Calculated properties

Calculations on an isolated slab with 6 metal-atom layers built from bulk ferroelectric Pca21 ZrO2 in the (001) orientation (polar axis c, with 1 × (F⁻ added on the positive face and H⁺ added on the negative face) per 27 Å² cell) with one-shot HSE06 on r2SCAN+rVV10 orbitals and geometries (remark: this method missed its lab check; sensitive to the arrangement of H; the k-mesh can miss a band edge) yield an ionisation energy (from the bulk band edge, polarization's positive face) of 7.34 eV and an ionisation energy (from the bulk band edge, polarization's negative face) of 7.56 eV.
With r2SCAN+rVV10, we obtain for a substrate-free HfO2 film 6 cation layers thick, cut parallel to the (100) plane of the antipolar Pbca crystal (indexed on a 10.0 × 5.2 × 5.0 Å cell, with 1 NH3 taken up on each face per 26 Å² cell) (remark: not checked against measurements; sensitive to the arrangement of H; the k-mesh can miss a band edge) an ionisation energy (mean of both faces) of 5.42 eV, an electron affinity (mean of both faces) of 0.93 eV and a computed band gap (counting any surface states) of 4.50 eV.
With one-shot HSE06 on r2SCAN+rVV10 orbitals and geometries, we obtain for a free-standing (112) film of 8 cation layers cut from tetragonal (P42/nmc) Hf0.5Zr0.5O2 (indexed on a 3.6 × 3.6 × 5.2 Å cell, Hf and Zr in alternate planes, with 3 × (O replaced by 2 F) on each face per 37 Å² cell) (remark: not checked against measurements; the film left that phase as it relaxed, and what it became depends on the search; the k-mesh can miss a band edge) an ionisation energy (mean of both faces) of 10.54 eV, an electron affinity (mean of both faces) of 4.45 eV and a computed band gap (counting any surface states) of 6.10 eV.
Calculations on a free-standing (0001) film of 6 cation layers cut from layered hexagonal (P63/mmc) AlN (indexed on a 3.3 × 3.3 × 4.1 Å cell, bare) with one-shot HSE06 on r2SCAN+rVV10 orbitals and geometries (remark: not checked against measurements; the k-mesh can miss a band edge) yield an ionisation energy (mean of both faces) of 6.14 eV, an electron affinity (mean of both faces) of 1.49 eV and a computed band gap (counting any surface states) of 4.65 eV.
With r2SCAN+rVV10, we obtain for a freestanding anatase (I41/amd) TiO2 (100) slab with 8 cation layers (2×1 cell, with 4 H2O taken up on each face per 72 Å² cell) (remark: the same calculation in HSE06 missed its lab check; sensitive to the arrangement of H; the k-mesh can miss a band edge) an ionisation energy (from the bulk band edge, mean of both faces) of 6.69 eV.
With one-shot HSE06 on r2SCAN+rVV10 orbitals and geometries, we obtain for a freestanding Al2O3 thin film with (100) surfaces and 6 cation layers derived from the bulk θ structure (C2/m) (indexed on a 11.8 × 2.9 × 5.6 Å cell, 2×1 cell, with 1 H2O taken up on each face per 33 Å² cell) (remark: this method missed its lab check; sensitive to the arrangement of H; the k-mesh can miss a band edge) an ionisation energy (from the bulk band edge, mean of both faces) of 6.62 eV.